DFT (r2SCAN) run on Ni₃MgCa₂As₄ (P4̄m2) finished: C_abs/V of a small sphere in water (400–700 nm) = 18 μm²/μm³, C_abs/V of a small sphere in water (700–1350 nm) = 11 μm²/μm³
DFT (r2SCAN) run on Ga₄CaBaO₈ (Imm2) finished: Ca quadrupolar coupling constant CQ (absolute value) = 3.13 MHz, highest-frequency Ca NQR line = 0.660 MHz, gallium electric field gradient (Vzz) = 2.28 ×10²¹ V/m², EFG asymmetry parameter η at the Ga site = 0.98, Ga quadrupolar coupling constant CQ (absolute value) = 9.42 MHz, highest-frequency Ga NQR line = 5.41 MHz
r²SCAN+U run on PuCd₂AgO₆ (R3) finished: nearest-neighbour Pu–O distance = 2.02 Å, nearest-neighbour Cd–O distance = 2.22 Å, nearest-neighbour Ag–O distance = 2.30 Å
DFT (r2SCAN) run on BiPtSc (F4̄3m) finished: 6p orbital population per Bi atom (occupied states) = 3.7, barycentre of the filled part of the Bi 6p band referenced to the Fermi energy = -3.69 eV